Simulation summary

Q: What does rev-vdW-DF2//r²SCAN+rVV10 give for tetrakis(dimethylamido)zirconium adsorbed on amorphous HfO₂ surface with an OH density of 6.7 nm⁻² (simulation cell cross-section 1.19 nm²) (remark: not checked against measurements; one patch of a glass that a learned potential made)?
A: The molecular adsorption energy (negative if bound) is -0.87 eV.

Task: estimate the r²SCAN+rVV10 result for RuO4 adsorbed on a full inhibitor layer of (dimethylamino)trimethylsilane (bound by SiMe3(NMe2) + H* → SiC3H9* + C2H7N; 2.8 per nm²), less one molecule per cell, on amorphous SiO₂ surface with an OH density of 4.1 nm⁻² (simulation cell cross-section 1.45 nm²) (remark: not checked against measurements; one patch of a glass that a learned potential made; the slab has a lower form).
Answer: molecular adsorption energy (negative if bound) -0.49 eV

Q: What does optB88-vdW//r²SCAN+rVV10 give for MoCl5 adsorbed on a full inhibitor layer of bis(dimethylamino)dimethylsilane (bound by SiMe2(NMe2)2 → SiC6H17N2* + ½ H2; 2.0 per nm²), less one molecule per cell, on Mo(110) (clean surface) (simulation cell cross-section 1.54 nm²) (remark: not checked against measurements; its electronic state is in doubt; the inhibitors move aside, over an unknown barrier)?
A: The molecular adsorption energy (negative if bound) is -6.38 eV.

Task: estimate the optB88-vdW//r²SCAN+rVV10 result for bis(ethylcyclopentadienyl)ruthenium adsorbed on a full inhibitor layer of (dimethylamino)trimethylsilane (bound by SiMe3(NMe2) + H* → SiC3H9* + C2H7N; 2.0 per nm²) on beta-Si₃N₄ (0001) with 6.0 OH and 6.0 NH groups per nm² (simulation cell cross-section 1.50 nm²) (remark: not checked against measurements; the slab has a lower form).
Answer: molecular adsorption energy (negative if bound) -0.85 eV

Task: estimate the rev-vdW-DF2//r²SCAN+rVV10 result for (1-ethyl-1,4-cyclohexadiene)(ethylbenzene)ruthenium adsorbed on a full inhibitor layer of 3-hexyne (bound by hexyne → C6H9* + ½ H2; 3.2 per nm²), less one molecule per cell, on Ru(0001) (clean surface) (simulation cell cross-section 1.57 nm²) (remark: not checked against measurements).
Answer: molecular adsorption energy (negative if bound) -0.58 eV

Q: What does r²SCAN+rVV10 give for methoxo(methyl)bis(methylcyclopentadienyl)hafnium adsorbed on a full inhibitor layer of bis(dimethylamino)dimethylsilane (bound by SiMe2(NMe2)2 → SiC4H12N* + C2H6N*; 1.3 per nm²) on W(110) (clean surface) (simulation cell cross-section 1.48 nm²) (remark: not checked against measurements)?
A: The molecular adsorption energy (negative if bound) is -0.79 eV.

Task: estimate the HSE06-D3(BJ)//r²SCAN+rVV10 result for (cyclopentadienyl)trimethoxohafnium adsorbed on amorphous WO₃ slab with a surface OH density of 4.1 per nm², modeling the native oxide on tungsten (simulation cell cross-section 1.46 nm²) (remark: not checked against measurements; a structure isn't fully relaxed; one patch of a glass that a learned potential made; the adsorbed molecule has a nearly broken bond).
Answer: molecular adsorption energy (negative if bound) -1.66 eV

Q: What does optB88-vdW//r²SCAN+rVV10 give for MoO2Cl2 adsorbed on a full inhibitor layer of ethanol (bound by EtOH + OH* → C2H5O* + H2O; 4.5 per nm²) on hydroxylated m-ZrO₂(1̄11) surface (4.5 bridging OH/nm²) (simulation cell cross-section 1.33 nm²) (remark: not checked against measurements; includes a rearrangement of the surface)?
A: The molecular adsorption energy (negative if bound) is -1.68 eV.